{"compound": "laitakarite (Bi4Se2S)", "method": "G0W0@r²SCAN", "reduction in band dispersion at E_F by G₀W₀ corrections to r²SCAN [%]": -8, "occupied quasiparticle bandwidth from one-shot GW on r2SCAN [eV]": 6.28, "Fermi-level renormalisation factor Z from single-shot GW on r²SCAN": 0.73}
{"compound": "monoclinic BiGeO4", "space_group": "P2/c", "method": "G0W0@r²SCAN", "reduction in band dispersion at E_F by G₀W₀ corrections to r²SCAN [%]": -5, "occupied quasiparticle bandwidth from one-shot GW on r2SCAN [eV]": 11.58, "Fermi-level renormalisation factor Z from single-shot GW on r²SCAN": 0.59}
{"compound": "rhombohedral SnF3", "space_group": "R-3c", "method": "G0W0@r²SCAN", "reduction in band dispersion at E_F by G₀W₀ corrections to r²SCAN [%]": 1, "occupied quasiparticle bandwidth from one-shot GW on r2SCAN [eV]": 3.46, "Fermi-level renormalisation factor Z from single-shot GW on r²SCAN": 0.59}
{"compound": "rhombohedral Hg3SbO2F6", "space_group": "R-3m", "method": "G0W0@r²SCAN", "reduction in band dispersion at E_F by G₀W₀ corrections to r²SCAN [%]": -16, "occupied quasiparticle bandwidth from one-shot GW on r2SCAN [eV]": 4.80, "Fermi-level renormalisation factor Z from single-shot GW on r²SCAN": 0.62}